Simulation summary

Compound  Case  Method  Remark  Oxygen-17 quadrupolar coupling C_Q [MHz]
InGaZnO₄ in the amorphous state  O atom (bonded to 1 Ga and 2 Zn; to 1 Ga and 3 Zn without the defect; 2.81 Å from the defect) at an O vacancy holding two H (charge 0; as two H on metals; the missing O was bonded to 3 In and 1 Zn; nearest metals In at 2.1 Å, In at 2.3 Å, Zn at 2.3 Å, In at 2.4 Å and Zn at 2.9 Å)  HSE06 on r2SCAN geometries  such values missed their lab check; a learned potential made the glass; includes a lasting rearrangement of the glass  4.33